Computed values

Task: estimate the r²SCAN result for Ti substituting for Al at the Σ5 (310)[001] symmetric tilt grain boundary in CsCl-type NiAl (1.29 solute atoms per nm²).
Answer: min. Ti-Ni interatomic distance, d_min 2.43 Å, min. Ti-Al interatomic distance, d_min 2.84 Å and GB expansion along the plane normal, referenced to the clean GB 0.01 Å